{"compound": "Ge-I", "system": "Rh_Ge defect, Δμi = 0 for all elements, relative to the elemental phases", "method": "r²SCAN with HSE06 band edges", "remark": "an unsure finite-size correction; not checked against measurements", "formation energy (EF = Eg/2) [eV]": 0.62, "lowest-formation-energy charge state at midgap [e]": 0.00}
{"compound": "MnP-type NiSi", "system": "Y_Ni defect", "method": "PBEsol", "remark": "not checked against measurements", "relaxation volume ΔV_rel [Å3]": 21.8, "biaxial strain coefficient of the formation energy, (001) plane, tensile strain positive [meV/%]": -91, "dE_f/dε (uniaxial stress ∥ [100], tensile ε > 0) [meV/%]": -34}
{"compound": "H interstitial in an amorphous Ga-Zn mixed oxide (Ga:Zn = 1:2 by moles of metal)", "system": "EF at CBM, ½H2 as reference state, 156-atom structure no. 5", "method": "HISS", "remark": "a learned potential made the glass; the activation energy is too high, to judge by measurements", "sum of the lowest formation energy and the long-range migration barrier, charge +1 [eV]": 1.30}
{"compound": "amorphous HfO2 surface with an OH density of 6.7 nm⁻²", "system": "dichlorobis(cyclopentadienyl)hafnium adsorbed on a full inhibitor layer of acetylacetone (enol) (bound by Hacac + OH* → C5H7O2* + H2O; 3.3 per nm²), less one molecule per cell,, 1.19 nm² surface unit cell", "method": "transition-state theory on HSE06-D3(BJ)//r²SCAN+rVV10", "remark": "not checked against measurements; one patch of a glass that a learned potential made; with estimated vibrations", "molecular desorption activation energy from the local Arrhenius slope at 250 °C [eV]": 0.65, "decadic logarithm of the molecular desorption rate constant in s⁻¹ at 150 °C": 9.9, "decadic logarithm of the molecular desorption rate constant in s⁻¹ at 250 °C": 11.4, "decadic logarithm of the molecular desorption rate constant in s⁻¹ at 350 °C": 12.4}
{"compound": "Pt on Ir(100) in pseudomorphic registry", "method": "rev-vdW-DF2", "remark": "the same calculation in r2SCAN+rVV10 missed its lab check on wetting", "differential formation energy per atom of monolayer 1, unstrained bulk metal reference (wetting if negative) [eV]": -0.50, "differential formation energy per atom of monolayer 2 (reference: unstrained bulk metal) [eV]": 0.03, "differential formation energy per atom of monolayer 3 (reference: unstrained bulk metal) [eV]": 0.07, "excess surface energy of the monolayer-covered substrate over the bare substrate, bulk-metal reference [J/m²]": -1.09, "burial energy per atom of the first monolayer, below the substrate's top layer [eV]": 0.79}
{"compound": "the reaction AlH(CH3)2* → AlH(CH3)* + CH3* on Al/Ni-terminated NiAl(110) precovered with 8.5 CO per nm²", "system": "0.94 nm² cell", "method": "RPBE//rev-vdW-DF2", "remark": "the reactant is unbound in this method, so this means little", "energy barrier for the surface reaction from the adsorbed initial state [eV]": 0.86}
{"compound": "Si–N bond-breaking reaction between H2F3⁻ and a cluster mimicking silicon nitride (SiF3-N(SiH3)2) under aqueous conditions", "system": "3 additional explicit water molecules, 1 M etchant, associative mechanism", "method": "PBE0-D3(BJ)/SMD//B3LYP-D4", "remark": "this method missed its lab check", "ΔG(separated reactants → adduct IM3) at 25 °C [kJ/mol]": -49.5, "relative Gibbs energy of the post-reaction complex (25 °C, separated reactants as zero) [kJ/mol]": -57.1}
{"compound": "transition state for B penetration into the Al-terminated RuAl(100) surface", "system": "1.4 boron atoms nm⁻², on the path linking the energetically preferred shallow (≤ 2.15 Å) and deeper (2.15–4.3 Å) subsurface positions", "method": "rev-vdW-DF2", "lower frequency of the two B modes orthogonal to the reaction coordinate in a rigid host [cm⁻¹]": 425, "B vibrational frequency (higher of two transverse modes, frozen lattice) [cm⁻¹]": 933}
{"compound": "vapor-phase oxidative addition (OA) step NiCl2 + Si2H6 → Ni(SiH3)2Cl2", "method": "CCSD(T)//ωB97X-D3(BJ)", "remark": "the same calculation in ωB97M-V missed its lab check on transition metals' reaction enthalpies; a large T1 diagnostic", "ΔrH(298 K) [kJ/mol]": -65.9}
{"compound": "amorphous In-Ga-Zn oxide (In:Ga:Zn = 5:1:3)", "system": "O atom (neighbours Ga at 1.84 Å (which has 4 O), Zn at 2.00 Å (4 O), In at 2.20 Å (6 O), In at 2.44 Å (6 O)), defect-free, quenched sample 2, 1 eV broadening, energy scale calibrated to ZnO's measured peak", "method": "r²SCAN with half a core hole", "remark": "not checked against measurements; a learned potential made the glass", "O K-edge absorption intensity at the top of peak 1 of 2 (as a cross section) [Mb]": 1.22, "O K-edge XAS intensity at the top of peak 2 of 2 (as a cross section) [Mb]": 1.12}
{"compound": "monoclinic ZrO2", "space_group": "P21/c", "system": "V_O defect, charge -1, spin 1/2, on the O site with 4 Zr at a mean 2.21 Å, about C1 symmetry, nucleus: Zr with 6 O at 2.11 to 2.22 Å, 3.31 Å from the atom with the most spin", "method": "PBEsol on HSE06 geometries", "remark": "hardly checked against measurements for such a metal; much of the isotropic part may be the PAW potential's error; the isotropic part is numerically unsure by about 3 MHz; the orbital term is left out, and may be large; the isotropic part lacks core polarization", "isotropic ⁹¹Zr HFCC [MHz]": 21.3}
{"compound": "initially bare Al(111), after adsorbing 7.3 I per nm²", "system": "0.83 nm² cell", "method": "r²SCAN+rVV10", "remark": "a rebuilt layer, which a real surface needn't reach", "avg. Bader partial charge prior to modification, surface Al binding 1 added I [e]": 0.01, "average Bader charge on surface Al atoms with 1 added I, after surface modification [e]": 0.36, "starting mean length of the surviving Al–Al back bonds at surface Al to which 1 added I will be bonded [Å]": 2.834, "avg. Al-Al back bond length, modified surface, intact bonds, surface Al with 1 added I [Å]": 2.849}
{"compound": "Cl-covered Si(100)-p(2×1) with all dimers doubly occupied (one Cl per dimer Si)", "system": "surface Cl atom (bonded to Zr of the adsorbate; 0.2 Å above the adsorbate-free surface's top heavy atom) beside reacted Zr(NMe2)4 (split into C6H18ClN3Zr (with Cl from the slab, with no bond to the surface) and C2H6N (on Si)), 0.85 nm⁻² coverage", "method": "r²SCAN ΔSCF on r²SCAN+rVV10 geometries", "remark": "its lab check passed, but had no case like this; other products may be lower", "binding energy Eb of the chlorine 2p3/2 level with respect to the vacuum level of the surface without adsorbates (calibrated to one measured line) [eV]": 203.31}
{"compound": "tetragonal (P42/nmc) HfO2 with Al on 6.25% of the cation sites and Ta on 6.25% of the cation sites", "system": "clamped to the polar phase's (001) plane at 0% biaxial strain, in its own lowest orientation, one quasi-random Hf28Al2Ta2O64 cell", "method": "r²SCAN+rVV10", "remark": "the tetragonal cell is distorted, and is tetragonal only on average", "cell volume normalised by the number of cation sites [Å3]": 33.06, "in-plane film stress, averaged over the two in-plane directions (tensile > 0) [GPa]": -1.6}
{"compound": "yttrium rhodium carbide (YRh3C)", "space_group": "Pm-3m", "system": "r2SCAN lattice parameters and atomic positions", "method": "r²SCAN + Boltzmann transport with a constant mean free path", "remark": "not checked against measurements", "transverse orbital magnetoresistance ratio averaged over three axes for field times mean free path of 100 T nm [%]": 0.98, "transverse orbital magnetoresistance ratio averaged over three axes for field times mean free path of 1000 T nm [%]": 54, "longitudinal orbital MR ratio [ρ(B) − ρ(0)]/ρ(0) at Bℓ = 100 T nm, three-axis mean [%]": 0.11, "longitudinal orbital MR ratio [ρ(B) − ρ(0)]/ρ(0) at Bℓ = 1000 T nm, three-axis mean [%]": 1.4}
{"compound": "hydroxylated (101) face of α-cristobalite SiO2 with 4.9 OH nm⁻² present as single silanols", "system": "band of the antisymmetric C-H stretch of CH3 bonded to N (the lower in wavenumber of 2 such; 2 modes per cell) at the reacting site after the step O-H* + SiMe2(NMe2)2 → O-SiMe(NMe2)2* + CH4, 1.6 nm² supercell", "method": "PBEsol", "remark": "the product may have lower forms", "avg. bond length (stretching bonds) [Å]": 1.110}
{"compound": "amorphous indium-gallium oxide (1:5 In:Ga)", "system": "O atom (bonded to 2 Ga; to 3 Ga without the defect; 2.11 Å from the defect) at an O vacancy holding one H (charge +1; as H on metal; the missing O was bonded to 3 Ga; nearest metals Ga at 2.0 Å, Ga at 2.2 Å, Ga at 2.7 Å, Ga at 3.0 Å and Ga at 3.3 Å)", "method": "HSE06 on r²SCAN geometries", "remark": "such values missed their lab check; a learned potential made the glass; includes a lasting rearrangement of the glass; the sign means little, as η is near 1", "¹⁷O quadrupolar coupling constant C_Q [MHz]": 4.70}
{"compound": "Rh_Ir in Ir(111) (site depth 2.2 Å)", "method": "rev-vdW-DF2", "remark": "this method missed its lab check on pure metals", "substitution energy of Rh for Ir relative to bulk Rh and bulk Ir [eV]": -0.13, "energy change on moving the impurity to this site from an equivalent site 4.4 Å below the surface [eV]": -0.04}
{"compound": "MoCl5 adsorbed on Mo/N-terminated β-Mo2N(001)", "method": "optB88-vdW//rev-vdW-DF2", "remark": "the same calculation in rev-vdW-DF2 missed its lab check", "adsorption energy (negative values indicate binding) [eV]": -6.73, "E_f [reference phases: Mo(s), HCl(g), H2(g)] [eV]": -7.75}
{"compound": "the aqueous cleavage of the Ge-Ge bond of Ge(GeH3)F2-GeH3 (a cluster model of germanium) by HF2⁻", "system": "3 further explicit waters, etchant at 1 mol/L, an alternative to the lowest path found, associative path", "method": "ωB97M-V/C-PCM//B3LYP-D4", "remark": "this method missed its lab check; rough, as a constrained structure stands in for a saddle; ωB97M-V's barriers for Ge and SiGe are far above those from measured etch rates", "Δ‡G at 25 °C (greatest increase from the reactants or any preceding local minimum) [kJ/mol]": 127.6}
{"compound": "(42-63) twin interface in WC-type MoP", "method": "r²SCAN + Landauer transport", "remark": "this method missed its lab check on pure metals' clean boundaries", "specific resistance (resistance × area) [fΩ m²]": 2.61, "mean electron reflection probability [%]": 62.7, "specific Landauer conductance (per unit area) [×10¹⁵ S/m²]": 0.2401}
{"compound": "β-Si3N4(10-10) substrate with reactive-site densities of 4.5 NH2/nm² and 4.5 NH/nm²", "system": "reaction N-H* + Hf(NMe2)4 → N-Hf(NMe2)3* + HNMe2 (first ligand exchange), surface cell area 1.32 nm²", "method": "r²SCAN+rVV10", "interatomic distance of the newly created Hf-N bond in the reaction product [Å]": 2.11}
{"compound": "gaseous HfBr2", "system": "name: hafnium dibromide", "method": "ωB97X-D3(BJ)", "net Hirshfeld charge on the Hf atom [e]": 0.39, "partial charge per Br atom (Hirshfeld) [e]": -0.20}
{"compound": "an N vacancy near the interface of Si4O5N2 on Si(001)", "system": "0.1 Å into the amorphous Si4O5N2 from interface 2, at a site bonded to 3 Si", "method": "r2SCAN", "remark": "one site in one model; the defect moves or rebonds away from this site; includes a wider rearrangement of the stack; the same calculation in HSE06 missed its lab check", "+1/-1 CTL with respect to the VBM of Si [eV]": 0.62}